Calculated properties

[DFT-PBEsol] low-cristobalite SiO2(101) (single-silanol coverage: 4.9 nm⁻²), band of the bend of OH bonded to Hf (2 modes per cell) at the reacting site before the step Hf-O-H* + Hf(NMe2)4 → Hf-O-Hf(NMe2)3* + HNMe2 (earlier: HfCl4 binds at O-H and loses Cl as HCl, then H2O replaces the grafted group's Cl with OH, releasing HCl (three times)), lateral cell size 1.6 nm² (remark: not checked against measurements; less sure, as it couples to atoms that were held): infrared intensity per cell for polarization perpendicular to the surface = 3.7 km/mol